First-principles data

Q: What does ωB97M-V//r²SCAN+rVV10 give for CH2F2 on partially silylated alpha-cristobalite SiO2(101) with 2.4 OSiMe3 and 2.4 OH per nm² (coverage 0.61 per nm², intact) (remark: not checked against measurements; one of several forms of this termination)?
A: The adsorption energy E_ads (negative = exothermic) is -0.46 eV.

Q: What does ωB97M-V//r²SCAN+rVV10 give for GeH4 adsorbed on hydroxylated monoclinic HfO2(-111), with 2.3 terminal OH, 2.3 bridging OH and 2.3 H2O per nm² (coverage 0.76 per nm², intact) (remark: not checked against measurements)?
A: The adsorption energy E_ads (negative = exothermic) is -0.40 eV.

Task: estimate the rev-vdW-DF2//r²SCAN+rVV10 result for InCl3 on the Si(100)-(2×1):Cl surface, one Cl on every dimer atom (coverage 0.85 per nm², intact) (remark: not checked against measurements; counts from the monomer, though the vapour can be largely dimers).
Answer: adsorption energy E_ads (negative = exothermic) -0.42 eV

Task: estimate the r²SCAN+rVV10 result for AlMe3 adsorbed on amorphous Al2O3 with 7.2 F per nm² (coverage 0.90 per nm², intact) (remark: not checked against measurements; partly dissociated, with a bond stretched by over 18%; one small patch, and a learned potential made the glass; counts from the monomer, though the vapour can be largely dimers; the surface is metastable, as it has a lower form; at best metastable, as a reacted form is lower in r2SCAN+rVV10; a bond of the surface opens).
Answer: adsorption energy E_ads (negative = exothermic) -1.47 eV

Q: What does RPBE-D3//r²SCAN+rVV10 give for SiHCl3 adsorbed on bare Si0.5Ge0.5(100), with buckled dimers (p(2×2)) (coverage 0.82 per nm², intact) (remark: the same calculation in r2SCAN+rVV10 missed its lab check; one random arrangement of the alloy; at best metastable, as a reacted form is lower in r2SCAN+rVV10)?
A: The adsorption energy E_ads (negative = exothermic) is -0.35 eV.

Task: estimate the RPBE//rev-vdW-DF2 result for adsorbed CO on Mo(321) with preadsorbed N at 10.8 atoms/nm² (1.11 nm² cell) (remark: the same calculation in rev-vdW-DF2 missed its lab check on clean surfaces; the surface itself rearranges; the layer rearranges into a lower form than its reference; the search may have missed a lower arrangement of the layer).
Answer: E_ads (negative if bound) -1.23 eV and change in adsorbate binding energy from the clean surface (positive = weakened, negative = strengthened) 0.37 eV